| formula | case | functional | remark | formation energy with μ_Ir set to the energy of an isolated Ir atom [eV] |
|---|---|---|---|---|
| an extra Ir atom in amorphous Nb2O5 | charge +1, Fermi level at mid-gap, mean over cells' lowest sites | DD-PBE0 on r²SCAN geometries | not checked against measurements; a learned potential made the glass; the glass settled further in some cells | -5.24 |